Simulation summary

optB88-vdW//rev-vdW-DF2 run on CH₃CHOH* on Mo(110) with C5H5 preadsorbed at 2.3 nm⁻², 1.75 nm² surface supercell (remark: the same calculation in rev-vdW-DF2 missed its lab check on clean surfaces; the clean surface's cell may differ in width) finished: change in adsorbate binding energy from the clean surface (positive = weakened, negative = strengthened) = 0.13 eV